Calculated properties

35.1Al₂O₃·32.4HfO₂·21.6ZrO₂·10.8TiO₂ glass
functional: r2SCAN+rVV10
remark: a learned potential made the glass
mass per unit volume: 5.332 g/cm3
Young's modulus: 141.928 GPa
avg. CN of cations: 5.353
average bond length d_avg: 1.966 angstrom
energy of formation: -3.413 eV atom⁻¹

amorphous Al74Ge14Si12 oxide
functional: r2SCAN+rVV10
remark: a learned potential made the glass
mass per unit volume: 3.393 g/cm3
Young's modulus: 141.428 GPa
avg. CN of cations: 4.590
average bond length d_avg: 1.798 angstrom
energy of formation: -2.936 eV atom⁻¹

amorphous Al79Ba21 oxide
functional: r2SCAN+rVV10
remark: a learned potential made the glass
volumetric mass density: 3.64 g/cm3

31.2Al₂O₃·34.7SiO₂·26.4GeO₂·7.6La₂O₃ glass
functional: r2SCAN+rVV10
remark: a learned potential made the glass
mass per unit volume: 3.606 g/cm3
Young's modulus: 92.810 GPa
avg. CN of cations: 4.716
average bond length d_avg: 1.899 angstrom
energy of formation: -2.901 eV atom⁻¹

a-AlBOxNy (Al:B = 69:31, O:N = 72:28)
functional: r2SCAN+rVV10
remark: a learned potential made the glass
mass per unit volume: 2.884 g/cm3
Young's modulus: 154.728 GPa
avg. CN of cations: 4.069
average bond length d_avg: 1.740 angstrom
energy of formation: -2.449 eV atom⁻¹

In₈Se₅₆S₃₆ glass
functional: r2SCAN+rVV10
remark: a learned potential made the glass
mass per unit volume: 3.678 g/cm3
Young's modulus: 13.531 GPa
average CN: 2.307
average bond length d_avg: 2.364 angstrom
energy of formation: -0.006 eV atom⁻¹

(TiO₂)₀.₉₂(PbO)₀.₀₈ glass
functional: r2SCAN+rVV10
remark: a learned potential made the glass
volumetric mass density: 4.40 g/cm3

38.9Y₂O₃·61.1ZrO₂ glass
functional: r2SCAN+rVV10
remark: a learned potential made the glass
mass per unit volume: 5.274 g/cm3
Young's modulus: 119.368 GPa
avg. CN of cations: 6.431
average bond length d_avg: 2.228 angstrom
energy of formation: -3.762 eV atom⁻¹

amorphous Hf47Si39Al14 oxide
functional: r2SCAN+rVV10
remark: a learned potential made the glass
mass per unit volume: 5.655 g/cm3
Young's modulus: 102.071 GPa
avg. CN of cations: 5.054
average bond length d_avg: 1.917 angstrom
energy of formation: -3.315 eV atom⁻¹

amorphous Bi56Ta44 oxide
functional: r2SCAN+rVV10
remark: a learned potential made the glass
mass per unit volume: 8.309 g/cm3
Young's modulus: 69.576 GPa
avg. CN of cations: 5.672
average bond length d_avg: 2.168 angstrom
energy of formation: -2.251 eV atom⁻¹

amorphous Ge30P10Se42Te18
functional: r2SCAN+rVV10
remark: a learned potential made the glass
volumetric mass density: 4.56 g/cm3

glassy Zr₆₀Ta₄₀ (at.%)
functional: r²SCAN
remark: a learned potential made the glass
mass per unit volume: 9.901 g/cm3
average CN: 12.457
average bond length d_avg: 3.121 angstrom
energy of formation: 0.171 eV atom⁻¹